DFT results

Formula  Case  Functional  Remark  Result
H/Si(111) at a coverage of one H on each first-layer Si  reaction Si-H* + ZrCl4 → Si-ZrCl3* + HCl (ligand exchange on a hydrogen-ended surface), cell area 1.15 nm²  transition-state theory on HSE06-D3(BJ)//r²SCAN+rVV10  not checked against measurements  log_10 r for barrier crossing from the gas phase (r in s⁻¹ per unoccupied site, p = 1 Torr, T = 100 °C) -16.6; log_10 r for barrier crossing from the gas phase (r in s⁻¹ per unoccupied site, p = 1 Torr, T = 200 °C) -12.8; log_10 r for barrier crossing from the gas phase (r in s⁻¹ per unoccupied site, p = 1 Torr, T = 300 °C) -10.3; log_10 r for barrier crossing from the gas phase (r in s⁻¹ per unoccupied site, p = 1 Torr, T = 400 °C) -8.5; log10 surface reaction rate constant (s⁻¹, from the adsorbed state, 100 °C) -12.6; log10 surface reaction rate constant (s⁻¹, from the adsorbed state, 200 °C) -7.3
OH-covered a-SiO2 with 4.1 OH nm⁻²  reaction OH* + CF3COOH → O2CCF3* + H2O (surface group's replacement), 1.45 nm² supercell  transition-state theory on HSE06-D3(BJ)//r²SCAN+rVV10  not checked against measurements; one patch of a glass that a learned potential made  lg(r/s⁻¹) per free surface site, gas → TS, 1 Torr, 100 °C -3.9; lg(r/s⁻¹) per free surface site, gas → TS, 1 Torr, 200 °C -3.3; lg(r/s⁻¹) per free surface site, gas → TS, 1 Torr, 300 °C -2.9; lg(r/s⁻¹) per free surface site, gas → TS, 1 Torr, 400 °C -2.6; log10 k_ads→TS (k in s⁻¹) at 100 °C -3.8; log10 k_ads→TS (k in s⁻¹) at 200 °C -0.6